Q: What does rev-vdW-DF2//r2SCAN+rVV10 give for the reaction NH2* + butanal → N=C4H8* + H2O on AlN(0001) surface terminated by NH2 on three quarters of the top Al and by NH3 on the remaining quarter (supercell area of 1.00 nm²) (remark: not checked against measurements; other bonds change too; the polar slab has an unscreened field)?
A: The reaction energy with the products still adsorbed, referenced to the separated reactants is -0.07 eV, the reaction energy between isolated reactants and isolated products is 0.18 eV and the product desorption energy is 0.25 eV.

Q: What does RPBE//rev-vdW-DF2 give for CH3NH2* → CH2NH2* + H* on the Si-terminated CoSi2(111) surface (remark: not checked against measurements)?
A: The Δ_rE for separately adsorbed species is 0.73 eV.

Q: What does r2SCAN+rVV10 give for the reaction [S]* + HfI4 → I* + [S]HfI3* at a full inhibitor layer of butanethiol (bound by BuSH → C4H9* + S* + ½ H2; 2.7 per nm²) on pristine W(110) (supercell area of 1.48 nm²) (remark: not checked against measurements)?
A: The reaction energy with the products still adsorbed, referenced to the separated reactants is -0.80 eV and the reaction energy between isolated reactants and isolated products is 3.71 eV.

Task: estimate the optB88-vdW//rev-vdW-DF2 result for the decomposition of adsorbed SiN(C(CH3)(NCH3))(CH3) to adsorbed Me-amd and an adsorbed silicon atom on Ru(0001) (Me-amd: N,N'-dimethylacetamidinate) (remark: not checked against measurements).
Answer: Δ_rE for separately adsorbed species -0.24 eV

Task: estimate the r2SCAN+rVV10 result for the reaction HfCl4 → HfCl3* + Cl* at a full inhibitor layer of ethanol (bound by EtOH → C2H5O* + H*; 5.1 per nm²) on bare TiSi2 (C54) (001) (supercell area of 1.57 nm²) (remark: not checked against measurements; other bonds change too; the inhibitors move aside, over an unknown barrier; the slab has a lower form).
Answer: reaction energy with the products still adsorbed, referenced to the separated reactants -0.02 eV

Q: What does r2SCAN+rVV10//rev-vdW-DF2 give for the CCHCHCO* fragmentation step giving CHCHC* + CO* on an Ni(111) slab (remark: not checked against measurements)?
A: The Δ_rE for separately adsorbed species is -0.59 eV.

Q: What does RPBE//rev-vdW-DF2 give for CH3NH(ad) → CH3N(ad) + H(ad) on β-Mo2N(001) (Mo/N-terminated) (remark: not checked against measurements)?
A: The Δ_rE for separately adsorbed species is -0.09 eV.

Q: What does rev-vdW-DF2//r2SCAN+rVV10 give for the reaction SiMe3(NMe2) → SiMe3* + NMe2* (SiMe3(NMe2) = (dimethylamino)trimethylsilane) on bare TiN(100) (1.16 nm² cell) (remark: not checked against measurements)?
A: The reaction energy with the products still adsorbed, referenced to the separated reactants is -0.26 eV.